We ran B3LYP-D4/C-PCM with no outer waters on the aqueous species In(HO2)(H2O)5²⁺ (octahedral, singlet, ligand bound by 1 O, protonated at O; ligand, in any protonation state: peroxide) and found that its O-H bond length of the most positive H is 0.974 Å, its zero-point energy is 369.0 kJ/mol and its coordination number of In is 6. When aqueous [Cu(HS)(H2O)4]⁺ (square pyramidal, doublet; ligand, in any protonation state: sulfide) is calculated with B3LYP-D4/C-PCM with no outer waters, the O-H bond length of the most positive H is 0.973 Å, the zero-point energy is 280.9 kJ/mol and the coordination number of Cu is 5. We ran B3LYP-D4/C-PCM with no outer waters on [Fe(C6H4O2)2(H2O)2]⁻ in aqueous solution (distorted octahedral, sextet, ligand bound by 4 phenolic O; ligand, in any protonation state: catecholate) and found that its O-H bond length of the most positive H is 0.971 Å, its zero-point energy is 580.4 kJ/mol and its coordination number of Fe is 6. We ran B3LYP-D4/C-PCM with no outer waters on [Co(HPO4)(H2O)5]+ in aqueous media (octahedral, singlet, ligand bound by 1 phosphoryl O, protonated at phosphoryl O; ligand, in any protonation state: phosphate) and found that its O-H bond length of the most positive H is 0.975 Å, its zero-point energy is 415.6 kJ/mol and its coordination number of Co is 6. When aqueous [Co(C3H4N2)(OH)(H2O)4]²⁺ (octahedral, singlet, ligand bound by 1 ring N, protonated at ring N; ligand, in any protonation state: pyrazole) is calculated with B3LYP-D4/C-PCM with no outer waters, the O-H bond length of the most positive H is 0.974 Å, the zero-point energy is 502.3 kJ/mol and the coordination number of Co is 6. When aqueous [BiF3(H2O)2] (distorted square pyramidal, singlet) is calculated with B3LYP-D4/C-PCM with no outer waters, the O-H bond length of the most positive H is 0.972 Å, the zero-point energy is 134.4 kJ/mol and the coordination number of Bi is 5. When the aqueous species TiO(H3PO4)(H2O)4²⁺ (distorted octahedral, singlet, ligand bound by 1 phosphoryl O, protonated at phosphoryl O ×3; ligand, in any protonation state: phosphate) is calculated with B3LYP-D4/C-PCM with no outer waters, the O-H bond length of the most positive H is 0.976 Å, the zero-point energy is 399.5 kJ/mol and the coordination number of Ti is 6. When [Hf(HPO4)(OH)2(H2O)3]⁰(aq) (pentagonal bipyramidal, singlet, ligand bound by 2 phosphoryl O, protonated at phosphoryl O; ligand, in any protonation state: phosphate) is calculated with B3LYP-D4/C-PCM with no outer waters, the O-H bond length of the most positive H is 0.971 Å, the zero-point energy is 330.7 kJ/mol and the coordination number of Hf is 7. We ran B3LYP-D4/C-PCM with no outer waters on [TiO(C7H3NO4)(H2O)3]⁰(aq) (pentagonal bipyramidal, singlet, ligand bound by 2 carboxyl O and 1 ring N; ligand, in any protonation state: dipicolinate) and found that its O-H bond length of the most positive H is 0.971 Å, its zero-point energy is 456.6 kJ/mol and its coordination number of Ti is 7. When [RuF(OH)2(H2O)3]⁰(aq) (spin-1/2 octahedral complex) is calculated with B3LYP-D4/C-PCM with no outer waters, the O-H bond length of the most positive H is 0.973 Å, the zero-point energy is 273.7 kJ/mol and the coordination number of Ru is 6. When aqueous [Pt(OH)6]²⁻ (octahedral, singlet) is calculated with B3LYP-D4/C-PCM with no outer waters, the O-H bond length of the most positive H is 0.970 Å, the zero-point energy is 207.1 kJ/mol, the harmonic wavenumber of the symmetric stretch of the bonds to Pt is 545 cm-1 and the coordination number of Pt is 6. We ran B3LYP-D4/C-PCM with no outer waters on [Hf(H2PO2)(OH)3(H2O)2]⁰(aq) (distorted octahedral, singlet, ligand bound by 1 O; ligand, in any protonation state: hypophosphite) and found that its O-H bond length of the most positive H is 0.971 Å, its zero-point energy is 296.1 kJ/mol and its coordination number of Hf is 6. When [Al(C2H3O2)2(H2O)4]+ in aqueous media (octahedral, singlet, ligand bound by 2 carboxyl O; ligand, in any protonation state: acetate) is calculated with B3LYP-D4/C-PCM with no outer waters, the O-H bond length of the most positive H is 0.972 Å, the zero-point energy is 537.8 kJ/mol and the coordination number of Al is 6. We ran B3LYP-D4/C-PCM with no outer waters on the solute C6H6O3 in liquid H2O (singlet, protonated at phenolic O; ligand, in any protonation state: maltolate) and found that its O-H bond length of the most positive H is 0.978 Å and its zero-point energy is 293.5 kJ/mol. We ran B3LYP-D4/C-PCM with no outer waters on [As(C2H4NO2)(OH)2]⁰(aq) (seesaw, singlet, ligand bound by 1 amine N and 1 carboxyl O; ligand, in any protonation state: glycinate) and found that its O-H bond length of the most positive H is 0.972 Å, its zero-point energy is 256.4 kJ/mol and its coordination number of As is 4. When [Zr(C3H4O3)(OH)2(H2O)3]⁰(aq) (distorted pentagonal bipyramidal, singlet, ligand bound by 1 alcohol O and 1 carboxyl O; ligand, in any protonation state: L-lactate) is calculated with B3LYP-D4/C-PCM with no outer waters, the O-H bond length of the most positive H is 0.971 Å, the zero-point energy is 446.9 kJ/mol and the coordination number of Zr is 7. We ran B3LYP-D4/C-PCM with no outer waters on the aqueous species ZrCl(OH)(H2O)6²⁺ (triangular dodecahedral, 2S+1 = 1) and found that its O-H bond length of the most positive H is 0.972 Å, its zero-point energy is 430.4 kJ/mol and its coordination number of Zr is 8. When the aqueous species Ru(NH3)4(H2O)2³⁺ (spin-1/2 octahedral complex) is calculated with B3LYP-D4/C-PCM with no outer waters, the O-H bond length of the most positive H is 0.973 Å, the zero-point energy is 549.4 kJ/mol and the coordination number of Ru is 6. We ran B3LYP-D4/C-PCM with no outer waters on the aqueous species SnCl3(OH)²⁻ (singlet seesaw complex) and found that its O-H bond length of the most positive H is 0.973 Å, its zero-point energy is 37.4 kJ/mol and its coordination number of Sn is 4. When the aqueous species SiO2(C6H5O)(OH)²⁻ (tetrahedral, singlet, ligand bound by 1 phenolic O; ligand, in any protonation state: phenolate) is calculated with B3LYP-D4/C-PCM with no outer waters, the O-H bond length of the most positive H is 0.968 Å, the zero-point energy is 302.9 kJ/mol and the coordination number of Si is 4. We ran B3LYP-D4/C-PCM with no outer waters on [B(C2H3O2)(OH)3]⁻ in aqueous solution (tetrahedral, singlet, ligand bound by 1 carboxyl O; ligand, in any protonation state: acetate) and found that its O-H bond length of the most positive H is 0.967 Å, its zero-point energy is 255.5 kJ/mol and its coordination number of B is 4. When aqueous [VF5(OH)]⁻ (octahedral, singlet) is calculated with B3LYP-D4/C-PCM with no outer waters, the O-H bond length of the most positive H is 0.975 Å, the zero-point energy is 61.6 kJ/mol and the coordination number of V is 6. We ran B3LYP-D4/C-PCM with no outer waters on aqueous [CoF3(H2O)3] (octahedral, singlet) and found that its O-H bond length of the most positive H is 0.975 Å, its zero-point energy is 220.5 kJ/mol and its coordination number of Co is 6. We ran B3LYP-D4/C-PCM with no outer waters on aqueous [VO2Cl(H2O)3] (distorted octahedral, singlet) and found that its O-H bond length of the most positive H is 0.972 Å, its zero-point energy is 215.9 kJ/mol and its coordination number of V is 6. When aqueous [Zn(C2H8N2)(H2O)4]²⁺ (octahedral, singlet, ligand bound by 2 amine N; ligand, in any protonation state: ethylenediamine) is calculated with B3LYP-D4/C-PCM with no outer waters, the O-H bond length of the most positive H is 0.971 Å, the zero-point energy is 555.5 kJ/mol and the coordination number of Zn is 6. When [Cd(NH2OH)(OH)(H2O)4]+ in aqueous media (octahedral, singlet, ligand bound by 1 amine N, protonated at O on N; ligand, in any protonation state: hydroxylamine) is calculated with B3LYP-D4/C-PCM with no outer waters, the O-H bond length of the most positive H is 0.971 Å, the zero-point energy is 392.0 kJ/mol and the coordination number of Cd is 6. When the aqueous species Mn(NH3)(H2O)5³⁺ (high-spin octahedral, S = 2) is calculated with B3LYP-D4/C-PCM with no outer waters, the O-H bond length of the most positive H is 0.976 Å, the zero-point energy is 428.4 kJ/mol and the coordination number of Mn is 6. We ran B3LYP-D4/C-PCM with no outer waters on the aqueous species Hf(NH2O)(OH)(H2O)5²⁺ (distorted dodecahedral, singlet, ligand bound by 1 O on N and 1 amine N; ligand, in any protonation state: hydroxylamine) and found that its O-H bond length of the most positive H is 0.972 Å, its zero-point energy is 440.1 kJ/mol and its coordination number of Hf is 8. When the aqueous species Ge(OH)6²⁻ (S = 0 state in an octahedral environment) is calculated with B3LYP-D4/C-PCM with no outer waters, the O-H bond length of the most positive H is 0.968 Å, the zero-point energy is 206.8 kJ/mol, the harmonic wavenumber of the symmetric stretch of the bonds to Ge is 544 cm-1 and the coordination number of Ge is 6. When [CeF2(H2O)6]+ in aqueous media (dodecahedral, doublet) is calculated with B3LYP-D4/C-PCM with no outer waters, the O-H bond length of the most positive H is 0.970 Å, the zero-point energy is 373.2 kJ/mol and the coordination number of Ce is 8. When aqueous [Ni(H2PO4)2(H2O)4] (octahedral, triplet, ligand bound by 2 phosphoryl O, protonated at phosphoryl O ×4; ligand, in any protonation state: phosphate) is calculated with B3LYP-D4/C-PCM with no outer waters, the O-H bond length of the most positive H is 0.973 Å, the zero-point energy is 469.6 kJ/mol and the coordination number of Ni is 6. We ran B3LYP-D4/C-PCM with no outer waters on [Sr(HPO4)(H2O)7]⁰(aq) (square antiprismatic, singlet, ligand bound by 1 phosphoryl O, protonated at phosphoryl O; ligand, in any protonation state: phosphate) and found that its O-H bond length of the most positive H is 0.970 Å, its zero-point energy is 508.7 kJ/mol and its coordination number of Sr is 8.